First-principles data

Formula & Symmetry & Functional & Remark & Enthalpy of mixing ΔH_mix from the P4/mmm end members Ti2ZrCo3 and Ti2ZrRh3 [meV/atom] \\
\hline
Ti4Zr2Co5Rh & I4/mmm & HSE12 & doubtful: it includes the strain energy of another functional's geometry & 11.25 \\